formula  symmetry  functional  remark  enthalpy of mixing ΔH_mix from the Fd-3m end members TiCo2 and TiIr2 [meV atom⁻¹]
Ti2Co3Ir  R-3m  MACE-MPA-0 (machine-learned potential)  doubtful: the cell and its end members may not have kept one structure  -82.71